First-principles data

| compound | space group | case | method | ΔE for Li(s) release [eV per Li atom] | first-step mass loss due to Li release [%] |
|---|---|---|---|---|---|
| Li2LuScO4 | P2/c | species: Li | DFT-r2SCAN | 3.08 | 2.3 |
| CaLi2O4Si | #121 | species: Li | DFT-r2SCAN | 3.43 | 4.8 |